Simulation summary

## TiGeF6 (space group #1), (010) slab
r2SCAN results
surface energy: 0.22 J/m²

## La4K4Cs8H3F21 (space group #2), (201) slab
r2SCAN results
surface energy: 0.28 J/m²

## AlGaAu (space group #216), (111) slab
r2SCAN results
surface energy: 1.01 J/m²

## NaSrBO3 (space group P21/c), (010) surface
r2SCAN results
surface energy: 0.74 J/m²

## V2BeO4 (space group #14), (021) slab
r2SCAN+U results
surface energy: 1.77 J/m²

## Zr2Sc2CuRbF16 (space group #2), (1-12) slab
r2SCAN results
surface energy: 0.37 J/m²

## ordered BeGe0.5Si2.5As2 (space group #8), (310) slab
r2SCAN results
surface energy: 1.01 J/m²

## Cr4LiN5 (space group #87), (101) slab
r2SCAN results
surface energy: 1.69 J/m²

## Ti3Sr4GeO12 (space group #123), (110) slab
r2SCAN results
surface energy: 1.61 J/m²

## CuAgSrSiTe4 (space group #82), (110) slab
r2SCAN results
remark: perhaps lowered by a distortion
surface energy: 0.28 J/m²

## cubic Laves phase W2Hf, (100) slab
r2SCAN results
surface energy: 3.48 J/m²

## Rb2MgHfO2F4 (space group P4/mmm), (100) surface
r2SCAN results
remark: may be polar
surface energy: 0.84 J/m²

## Cs2Hg2I4Br2·H2O (space group #7), (111) slab
r2SCAN+rVV10 results
surface energy: 0.22 J/m²

## ThSrB4C2 (space group #166), (0001) slab
r2SCAN results
surface energy: 1.12 J/m²

## Zn9Ir2Ru (space group #139), (001) slab
r2SCAN results
surface energy: 1.54 J/m²

## Na2Zn3O2Se2 (space group C2/c), (20-1) surface
r2SCAN results
surface energy: 0.43 J/m²